First-principles data

With vdW-DF-cx, we obtain for an As-for-N substitution in silver tetracyanoborate (P-43m) (substituted fraction x = 1/16) (remark: doubtful: it includes the strain energy of another functional's geometry) a substitution energy of 2.4 eV.

Calculations on a Sn-for-Ca substitution in scheelite-type calcium molybdenum oxide (substituted fraction x = 1/4) with r2SCAN yield a substitution energy of 5.5 eV.

With HSE06, we obtain for an As-for-Sn substitution in Sc4Ru2GaSn (R-3m) (substituted fraction x = 1/4) a substitution energy of -0.7 eV.

With PBEsol, we obtain for a Mn-for-vanadium substitution in V2PdAuS4 (P-3m1) (substituted fraction x = 1/8) a substitution energy of 1.3 eV.

With HSE06, we obtain for a Sn-for-In substitution in InGa2As3 (P1) (substituted fraction x = 1/6) (remark: doubtful: it includes the strain energy of another functional's geometry) a substitution energy of 1.5 eV.

Calculations on a Zn-for-Ga substitution in InGeGaTe3 (P3m1) (substituted fraction x = 1/4) with PBEsol (remark: doubtful) yield a substitution energy of 0.1 eV.

Calculations on a S-for-P substitution in TiPt5P (P4/mmm) (substituted fraction x = 1/4) with HSE06 yield a substitution energy of 2.3 eV.

Calculations on a Si-for-As substitution (site 3 of 5) in In6Ga2As5Sb3 (Pm) (substituted fraction x = 1/10) with PBEsol yield a substitution energy of 1.1 eV.

With r2SCAN, we obtain for a Sb-for-Se substitution in silver(I) selenite (P21/c) (substituted fraction x = 1/8) (remark: doubtful: two programs disagree under PBEsol) a substitution energy of -0.1 eV.

Calculations on a Te-for-Se substitution in Ni3In2Se2 (R-3m) (substituted fraction x = 1/8) with vdW-DF-C09 (remark: doubtful: it includes the strain energy of another functional's geometry) yield a substitution energy of 0.8 eV.

Calculations on an As-for-S substitution (site 1 of 2) in Zn4S2SeTe (Pm) (biaxial ε∥ = -2.4% in (001) ∥ {10-10}_hex of the parent lattice, 1 of every 8) with r2SCAN (remark: doubtful: it includes the strain energy of another functional's geometry) yield a substitution energy of 2.1 eV.

Calculations on As substituting for N (site 3 of 4) in Ga2Al3N4P (R3m) (1 in 12) with PBEsol (remark: doubtful: it relaxed to a cell whose proportions differ from the given one's by over 8%) yield a substitution energy of 2.3 eV.

With PBEsol, we obtain for an Y-for-Ba substitution (10-fold site) in Ba4OBr6 (P63mc) (substituted fraction x = 1/16) a substitution energy of 2.5 eV.

Calculations on a Pd-for-Cu substitution in ScNiCu (I4mm) (substituted fraction x = 1/9) with PBEsol yield a substitution energy of -0.7 eV.

Calculations on a Ba-for-Sr substitution in SrYIr4 (F-43m) (substituted fraction x = 1/4) with r²SCAN+D3(BJ)-ATM yield a substitution energy of 1.0 eV.

Calculations on a Br-for-Se substitution (next to 3 As) in Sn2As2Se5 (P-3m1) (substituted fraction x = 1/20) with HSE06 (remark: doubtful: it includes the strain energy of another functional's geometry) yield a substitution energy of -0.5 eV.

With PET-OMat-S (machine-learned potential), we obtain for an As-for-P substitution in cadmium germanium diphosphide chalcopyrite (substituted fraction x = 1/16) a substitution energy of 0.1 eV.

Calculations on a Sc-for-Ru substitution in B2 ruthenium monoaluminide (Pm-3m) (substituted fraction x = 1/16) with OFR2 (remark: doubtful: it includes the strain energy of another functional's geometry) yield a substitution energy of 0.4 eV.

With r²SCAN+rVV10, we obtain for Mn substituting for Ti (8-fold site) in Ti4WRu3 (P4/mmm) (1 in 16) a substitution energy of 1.6 eV.

Calculations on a Hf-for-Mg substitution in wurtzite magnesium telluride (substituted fraction x = 1/18) with rMS-RPBEl (remark: doubtful: it includes the strain energy of another functional's geometry) yield a substitution energy of 3.1 eV.

Calculations on a Ru-for-Ta substitution in Ta2PdS6 (C2/m) (substituted fraction x = 1/6) with LDA (remark: doubtful: it includes the strain energy of another functional's geometry) yield a substitution energy of 3.0 eV.

With PBEsol, we obtain for an Al-for-In substitution in SrPt4In (F-43m) (substituted fraction x = 1/4) a substitution energy of 0.2 eV.

With LDA, we obtain for a Sn-for-Sb substitution in Bi2Sb2S3 (R-3m) (substituted fraction x = 1/8) a substitution energy of 0.5 eV.

With r2SCAN, we obtain for a Li-for-Co substitution in Co2AlSi2 (P-3m1) (substituted fraction x = 1/12) a substitution energy of 1.3 eV.

Calculations on a W-for-Cr substitution in CrPO5 (Cc) (substituted fraction x = 1/4) with HSE06 yield a substitution energy of -2.8 eV.

With r²SCAN+rVV10+SOC, we obtain for Ag substituting for Au in TiAu2Al (Fm-3m) (1 in 16) a substitution energy of 0.6 eV.

Calculations on a Ru-for-Nb substitution (next to 2 Au and 12 Nb) in Nb3Au2 (I4/mmm) (substituted fraction x = 1/15) with LDA (remark: doubtful: it includes the strain energy of another functional's geometry) yield a substitution energy of 0.3 eV.

Calculations on Mo substituting for Zr in monoclinic ZrO2 (P21/c) (1 in 8) with PBEsol yield a substitution energy of 5.7 eV.

With PET-MAD-S 1.6 (machine-learned potential), we obtain for a Po-for-Te substitution in Ag2TeS2Se (Cc) (substituted fraction x = 1/8) a substitution energy of 0.0 eV.

Calculations on a P-for-S substitution (site 1 of 2) in Ba2CaB2S6 (C2/m) (substituted fraction x = 1/18) with r2SCAN yield a substitution energy of 2.6 eV.

Calculations on a Se-for-C substitution in 211 MAX phase vanadium aluminium carbide (substituted fraction x = 1/8) with vdW-DF3-opt2 (remark: doubtful: it includes the strain energy of another functional's geometry) yield a substitution energy of 4.0 eV.

Calculations on a Ta-for-Pd substitution in L12 Pd3Sn (substituted fraction x = 1/24) with r²SCAN+SOC (remark: doubtful: it includes the strain energy of another functional's geometry) yield a substitution energy of 1.1 eV.